Computed values

Ti2CrIr (space group Fm-3m), substitutional vanadium impurity at the Cr site, 25% V substitution by r2SCAN+SOC -> density of states within about 0.4 eV of the Fermi level 0.651 states/eV per atom, net spin moment of the cell 4.47 μB, largest spin moment on one atom 1.931 μB, largest orbital moment on one atom, in size 0.026 μB
Pt3Al (space group Pm-3m), substitutional Cr impurity at the Al site (Cr_Al), 1/8 substitution by PBEsol -> density of states within about 0.4 eV of the Fermi level 0.670 states/eV per atom, spin polarisation near the Fermi level 18.48 %, net spin moment of the cell 2.34 μB, largest spin moment on one atom 2.392 μB
BaInAuGe2 (space group I4mm) by HSE12s -> density of states within about 0.4 eV of the Fermi level 0.317 states/eV per atom
fcc Cu by LDA -> density of states within about 0.4 eV of the Fermi level 0.287 states/eV per atom
NbMoCo4 (space group P-6m2), neutral Nb vacancy, 36-atom cell by r2SCAN -> density of states within about 0.4 eV of the Fermi level 1.027 states/eV per atom, spin polarisation near the Fermi level -31.56 %, net spin moment of the cell 41.57 μB, largest spin moment on one atom 1.807 μB
La2BiO2 (space group I4/mmm), substitutional Rh impurity at the Bi site (Rh_Bi), 1/5 substitution by r2SCAN+SOC -> density of states within about 0.4 eV of the Fermi level 0.188 states/eV per atom
SrMg6Sn2 (space group P4/mmm), substitutional Bi impurity at the Sn site (Bi_Sn), 1/8 substitution by vdW-DF2 (remark: doubtful) -> density of states within about 0.4 eV of the Fermi level 0.381 states/eV per atom
RhPtSi (space group F-43m), substitutional Fe impurity at the Pt site (Fe_Pt), 1/8 substitution by r2SCAN -> density of states within about 0.4 eV of the Fermi level 0.339 states/eV per atom, spin polarisation near the Fermi level -17.22 %, net spin moment of the cell 3.416 μB, largest spin moment on one atom 3.050 μB
Ca2IrRh3 (space group R-3m), neutral Rh-on-Ir antisite defect (Rh_Ir), 24-site supercell by optB88-vdW -> density of states within about 0.4 eV of the Fermi level 1.039 states/eV per atom
SrY2S3 (space group P-3m1), substitutional P impurity at the S site (P_S) (next to 6 Y), 1/12 substitution by r2SCAN -> density of states within about 0.4 eV of the Fermi level 0.285 states/eV per atom
Ca2Au4InAl3 (space group P-4m2) by r2SCAN -> density of states within about 0.4 eV of the Fermi level 0.388 states/eV per atom
Hf4C2SbAs (space group P-6m2), substitutional Zr impurity at the Hf site (Zr_Hf) (site 1 of 2), 1/16 substitution by rev-vdW-DF2 -> density of states within about 0.4 eV of the Fermi level 0.439 states/eV per atom
Ti5Fe4Ga (space group P4/mmm), neutral Fe-on-Ti antisite defect (Fe_Ti) (site 3 of 3), 40-site supercell by r2SCAN -> density of states within about 0.4 eV of the Fermi level 0.478 states/eV per atom, spin polarisation near the Fermi level 19.06 %, net spin moment of the cell 5.585 μB, largest spin moment on one atom 2.828 μB
La3Ru2Sn7 (space group P2/m) by r2SCAN+SOC -> density of states within about 0.4 eV of the Fermi level 0.586 states/eV per atom
BaCaTa2O6 (space group P4/mmm), neutral O vacancy (V_O) (2-fold site), 30-site supercell by HSE06 -> density of states within about 0.4 eV of the Fermi level 0.181 states/eV per atom
ZrTiFe2 (space group P4/mmm) by r2SCAN+SOC (remark: doubtful: the average over energy may be far from the value at the Fermi level itself, and can even change the other way) -> density of states within about 0.4 eV of the Fermi level 0.469 states/eV per atom
TiAu2Ga (space group P4/mmm) by PBEsol -> density of states within about 0.4 eV of the Fermi level 0.691 states/eV per atom, spin polarisation near the Fermi level 0.57 %, largest spin moment on one atom 0.586 μB
Zn2VO4 (space group Imma), substitutional Ga impurity at the Zn site (Ga_Zn) (6-fold site), 1/8 substitution by PBEsol -> density of states within about 0.4 eV of the Fermi level 0.373 states/eV per atom, spin polarisation near the Fermi level 91.03 %, net spin moment of the cell 4.998 μB, largest spin moment on one atom 1.002 μB
PdAu2Ag5 (space group Pbam) by LAK -> density of states within about 0.4 eV of the Fermi level 0.268 states/eV per atom
Pd2Au12AlIn (space group Cmmm) by MS-PBEl -> density of states within about 0.4 eV of the Fermi level 0.335 states/eV per atom
PtNi3Si2 (space group P4mm), substitutional Ge impurity at the Si site (Ge_Si) (next to 5 Ni and 4 Pt), 1/8 substitution by OFR2 -> density of states within about 0.4 eV of the Fermi level 0.255 states/eV per atom
Ta7NbC8 (space group R-3m), substitutional Cl impurity at the C site (Cl_C) (site 1 of 4), 12.5% Cl substitution by r2SCAN -> density of states within about 0.4 eV of the Fermi level 0.291 states/eV per atom
NbCrN (space group P4/nmm) by r2SCAN -> density of states within about 0.4 eV of the Fermi level 0.367 states/eV per atom
Ta11Nb (space group C2/m), neutral Ta vacancy (V_Ta) (site 3 of 5), 36-site supercell by HSE06 -> density of states within about 0.4 eV of the Fermi level 1.041 states/eV per atom